Computed values

Q: What does DFT (r2SCAN) give for Ti2Zn2In (I4/mmm)?
A: The magnetic moment is 0.00 μB per atom.

Q: What does DFT (r2SCAN) give for Fe7Zn (P4/mmm)?
A: The magnetic moment is 2.30 μB per atom.

Task: estimate the DFT (r2SCAN) result for CaO6Sr5 (C2/m, #12).
Answer: magnetic moment 0.00 μB per atom

Q: What does DFT (r2SCAN) give for alpha-AgF4K2 (remark: the magnetic order is undecided)?
A: The magnetic moment is 0.14 μB per atom.

Q: What does DFT (r2SCAN) give for CuFeO5P (Pnma, #62)?
A: The magnetic moment is 0.00 μB per atom.

Task: estimate the r2SCAN+rVV10 result for GaRa2S5Sb (Pnma, #62).
Answer: magnetic moment 0.00 μB per atom

Q: What does DFT (r2SCAN) give for ZnWO4 (P2/c)?
A: The magnetic moment is 0.00 μB per atom.

Q: What does DFT (r2SCAN) give for BHf20Si12 (P2/m, #10)?
A: The magnetic moment is 0.00 μB per atom.